Simulation summary

According to MACE-MPA-0 (machine-learned potential), Nb₃Cr₂Mo₃ (No. 71) has an arithmetic mean of the Voigt and Reuss shear moduli of 94.51 GPa, a modulus of elasticity (Hill average) of 252.7 GPa, a Poisson's ratio (Voigt–Reuss–Hill average) of 0.337, an aggregate compressional wave velocity VP of 6.587 km s⁻¹, a speed of sound (shear waves, polycrystal) of 3.265 km s⁻¹ and a θD from the mean sound velocity of 435.7 K.